Computed values

ZrSiO4 [No. 141], (La_Zr–La_Zr) defect complex, charge -1, spin 1/2, about Cs symmetry, nucleus: O with 1 Si at 1.60 Å and 2 La at 2.32 to 2.38 Å, 2.9 Å from the atom with the most spin by r2SCAN on HSE06 geometries (remark: in a test radical the isotropic part was over 25% off the all-electron value) -> isotropic hyperfine interaction with the oxygen-17 nucleus -17.8 MHz, electron–nuclear dipolar coupling constant T for ¹⁷O (A∥ = A_iso + 2T) -22.0 MHz
hexagonal La2O3 [P-3m1], Si on La's site next to Zr on La's site, charge +1, spin 1/2, about Cs symmetry, nucleus: O with 5 La at 2.45 to 2.89 Å, 3.31 Å from the atom with the most spin, mean of 2 alike by DD-PBE0 on HSE06 geometries (remark: this charge is never the stable one) -> isotropic hyperfine interaction with the oxygen-17 nucleus -6.82 MHz, electron–nuclear dipolar coupling constant T for ¹⁷O (A∥ = A_iso + 2T) -1.29 MHz, ¹⁷O nuclear quadrupole coupling e²Qq/h 0.95 MHz, Voronoi atomic spin population ρ 0.016 electrons
anatase (TiO2), Co_Ti center, charge +1, spin 1, about Cs symmetry, nucleus: O with 1 Co at 1.77 Å and 2 Ti at 2.01 Å, 1.77 Å from the atom with the most spin by DD-PBE0 on HSE06 geometries (remark: a lower, rearranged state exists) -> isotropic hyperfine interaction with the oxygen-17 nucleus -6.33 MHz, electron–nuclear dipolar coupling constant T for ¹⁷O (A∥ = A_iso + 2T) -16.1 MHz, ¹⁷O nuclear quadrupole coupling e²Qq/h -4.54 MHz, Voronoi atomic spin population ρ 0.161 electrons
HfO2 [No. 29], (V_O–Zr_Hf) defect complex, charge +1, spin 1/2, on the O site with 3 Hf at a mean 2.10 Å, about C1 symmetry, nucleus: O with 3 Hf at 2.05 to 2.14 Å, 3.2 Å from the atom with the most spin by HSE06 (remark: the electron may be partly the host's own) -> isotropic hyperfine interaction with the oxygen-17 nucleus -12.3 MHz, electron–nuclear dipolar coupling constant T for ¹⁷O (A∥ = A_iso + 2T) -3.82 MHz, ¹⁷O nuclear quadrupole coupling e²Qq/h 1.34 MHz, quadrupolar asymmetry parameter ηQ 0.78, Voronoi atomic spin population ρ 0.047 electrons, PAW-sphere s spin population of the atom 0.001 electrons
zincite (ZnO), (N_O–Cu_Zn) defect complex, charge +3, spin 1/2, about Cs symmetry, nucleus: O with 1 N at 1.25 Å, 1.25 Å from the atom with the most spin by PBEsol on HSE06 geometries (remark: may be spin-contaminated) -> isotropic hyperfine interaction with the oxygen-17 nucleus -9.69 MHz, electron–nuclear dipolar coupling constant T for ¹⁷O (A∥ = A_iso + 2T) 24.3 MHz, ¹⁷O nuclear quadrupole coupling e²Qq/h -6.65 MHz, Voronoi atomic spin population ρ 0.271 electrons
MgO [Fm-3m], Ag on Mg's site, charge +2, spin 1/2, about D4h symmetry, nucleus: O with 1 Ag at 2.02 Å and 5 Mg at 2.15 to 2.27 Å, 2.02 Å from the atom with the most spin, mean of 4 alike by r2SCAN on HSE06 geometries (remark: in a test radical the isotropic part was over 25% off the all-electron value) -> isotropic hyperfine interaction with the oxygen-17 nucleus -12.6 MHz, electron–nuclear dipolar coupling constant T for ¹⁷O (A∥ = A_iso + 2T) -6.75 MHz
bixbyite In2O3 [Ia-3], Ga on In's site next to Mo on In's site, charge +2, spin 1/2, on the In site with 6 O at a mean 2.19 Å and the In site with 6 O at a mean 2.19 Å, about C1 symmetry, nucleus: O with 1 Mo at 1.95 Å and 3 In at 2.29 to 2.32 Å, 1.95 Å from the atom with the most spin by HSE06 -> isotropic hyperfine interaction with the oxygen-17 nucleus -3.23 MHz, electron–nuclear dipolar coupling constant T for ¹⁷O (A∥ = A_iso + 2T) -7.80 MHz, ¹⁷O nuclear quadrupole coupling e²Qq/h 2.48 MHz, quadrupolar asymmetry parameter ηQ 0.25, Voronoi atomic spin population ρ 0.049 electrons, Np↑ − Np↓ in the atom's PAW sphere 0.023 electrons
monoclinic ZrO2, (Ga_Zr–C_O) defect complex, charge 0, spin 1/2, on the O site with 3 Zr at a mean 2.09 Å, about C1 symmetry, nucleus: O with 1 C at 1.43 Å and 3 Zr at 2.17 to 2.30 Å, 1.43 Å from the atom with the most spin by DD-PBE0 on HSE06 geometries (remark: this charge is never the stable one) -> isotropic hyperfine interaction with the oxygen-17 nucleus -8.92 MHz, electron–nuclear dipolar coupling constant T for ¹⁷O (A∥ = A_iso + 2T) -15.0 MHz, ¹⁷O nuclear quadrupole coupling e²Qq/h -6.39 MHz, Voronoi atomic spin population ρ 0.092 electrons
α-Al2O3 [No. 167], (Y_Al–Mg_Al) defect complex, charge 0, spin 1/2, about C1 symmetry, nucleus: O with 4 Al at 1.86 to 1.99 Å, 2.55 Å from the atom with the most spin by DD-PBE0 on HSE06 geometries -> isotropic hyperfine interaction with the oxygen-17 nucleus -7.07 MHz, electron–nuclear dipolar coupling constant T for ¹⁷O (A∥ = A_iso + 2T) -7.57 MHz, ¹⁷O nuclear quadrupole coupling e²Qq/h 1.98 MHz, Voronoi atomic spin population ρ 0.040 electrons
rutile GeO2 [No. 136], Fe_Ge center, charge -1, spin 5/2, about D2h symmetry, nucleus: O with 2 Ge at 1.83 Å and 1 Fe at 1.99 Å, 1.99 Å from the atom with the most spin, mean of 2 alike by DD-PBE0 on HSE06 geometries -> isotropic hyperfine interaction with the oxygen-17 nucleus -16.1 MHz, electron–nuclear dipolar coupling constant T for ¹⁷O (A∥ = A_iso + 2T) -2.26 MHz, ¹⁷O nuclear quadrupole coupling e²Qq/h 6.87 MHz, Voronoi atomic spin population ρ 0.082 electrons
β-Ga2O3 [No. 12], (Zn_Ga–Ca_Ga) defect complex, charge -1, spin 1/2, on the Ga site with 4 O at a mean 1.84 Å and the Ga site with 6 O at a mean 2.00 Å, about C1 symmetry, nucleus: O with 1 Ga at 1.86 Å, 1 Zn at 1.97 Å and 1 Ca at 2.24 Å, with the most spin by PBEsol on HSE06 geometries -> isotropic hyperfine interaction with the oxygen-17 nucleus -29.1 MHz, electron–nuclear dipolar coupling constant T for ¹⁷O (A∥ = A_iso + 2T) -85.7 MHz, ¹⁷O nuclear quadrupole coupling e²Qq/h -7.41 MHz, Voronoi atomic spin population ρ 0.565 electrons
tetragonal SrTiO3 [No. 140], Pt_Ti center, charge -1, spin 1/2, about C1 symmetry, nucleus: O with 1 Ti at 1.88 Å, 1 Pt at 2.01 Å and 3 Sr at 2.63 to 2.90 Å, 2.01 Å from the atom with the most spin, mean of 2 alike by DD-PBE0 on HSE06 geometries (remark: some of the distortion may be the host's own) -> isotropic hyperfine interaction with the oxygen-17 nucleus -14.0 MHz, electron–nuclear dipolar coupling constant T for ¹⁷O (A∥ = A_iso + 2T) -2.16 MHz, ¹⁷O nuclear quadrupole coupling e²Qq/h -5.36 MHz, Voronoi atomic spin population ρ 0.011 electrons
α-quartz SiO2, (Hf_Si–C_Si) defect complex, charge +1, spin 1/2, about C1 symmetry, nucleus: O with 2 Si at 1.60 to 1.62 Å, 2.52 Å from the atom with the most spin by HSE06 -> isotropic hyperfine interaction with the oxygen-17 nucleus -2.45 MHz, electron–nuclear dipolar coupling constant T for ¹⁷O (A∥ = A_iso + 2T) -11.6 MHz, ¹⁷O nuclear quadrupole coupling e²Qq/h -4.93 MHz, quadrupolar asymmetry parameter ηQ 0.53, Voronoi atomic spin population ρ 0.060 electrons, PAW-sphere s spin population of the atom 0.001 electrons
rutile SnO2 [P42/mnm], Al on Sn's site next to Zn on Sn's site, charge -2, spin 1/2, about Cs symmetry, nucleus: O with 1 Al at 1.96 Å and 2 Sn at 2.05 to 2.06 Å, 2.69 Å from the atom with the most spin, mean of 2 alike by HSE06 -> isotropic hyperfine interaction with the oxygen-17 nucleus -3.39 MHz, electron–nuclear dipolar coupling constant T for ¹⁷O (A∥ = A_iso + 2T) -3.99 MHz, ¹⁷O nuclear quadrupole coupling e²Qq/h 5.81 MHz, quadrupolar asymmetry parameter ηQ 0.40, Voronoi atomic spin population ρ 0.020 electrons, PAW-sphere s spin population of the atom 0.001 electrons
HfZrO4 [Pc], Ta on Hf's site next to Y on Zr's site, polar orthorhombic phase, Hf and Zr in alternate (001) planes, charge -1, spin 1/2, about C1 symmetry, nucleus: O with 1 Hf at 2.09 Å, 2 Zr at 2.17 to 2.21 Å and 1 Ta at 2.27 Å, 2.27 Å from the atom with the most spin by PBEsol on HSE06 geometries -> isotropic hyperfine interaction with the oxygen-17 nucleus 0.82 MHz, electron–nuclear dipolar coupling constant T for ¹⁷O (A∥ = A_iso + 2T) -3.57 MHz, ¹⁷O nuclear quadrupole coupling e²Qq/h -0.67 MHz, Voronoi atomic spin population ρ 0.039 electrons
cubic Y2O3 [Ia-3], Ca on Y's site next to Ge on Y's site, charge +2, spin 1, on the Y site with 6 O at a mean 2.28 Å and the Y site with 6 O at a mean 2.28 Å, about C1 symmetry, nucleus: O with 4 Y at 2.20 to 2.36 Å, 2.76 Å from the atom with the most spin by DD-PBE0 on HSE06 geometries -> isotropic hyperfine interaction with the oxygen-17 nucleus -6.68 MHz, electron–nuclear dipolar coupling constant T for ¹⁷O (A∥ = A_iso + 2T) -5.34 MHz, ¹⁷O nuclear quadrupole coupling e²Qq/h 0.93 MHz, Voronoi atomic spin population ρ 0.059 electrons
zinc-blende GaAs, (S_As–O_As) defect complex, charge +1, spin 1/2, about Cs symmetry, nucleus: O with 3 Ga at 2.01 Å, part of the defect, 3.01 Å from the atom with the most spin by r2SCAN on HSE06 geometries (remark: this charge is never the stable one; in a test radical the isotropic part was over 25% off the all-electron value) -> isotropic hyperfine interaction with the oxygen-17 nucleus -86.9 MHz, electron–nuclear dipolar coupling constant T for ¹⁷O (A∥ = A_iso + 2T) -7.53 MHz
hafnon (HfSiO4), (H_i–Y_Hf) defect complex, charge -1, spin 1/2, about C1 symmetry, nucleus: O with 1 Si at 1.62 Å, 1 Hf at 2.14 Å and 1 Y at 2.25 Å, 1.99 Å from the atom with the most spin by HSE06 (remark: this charge is never the stable one) -> isotropic hyperfine interaction with the oxygen-17 nucleus -56.5 MHz, electron–nuclear dipolar coupling constant T for ¹⁷O (A∥ = A_iso + 2T) -12.3 MHz, ¹⁷O nuclear quadrupole coupling e²Qq/h -2.87 MHz, quadrupolar asymmetry parameter ηQ 0.52, Voronoi atomic spin population ρ 0.070 electrons, PAW-sphere s spin population of the atom 0.007 electrons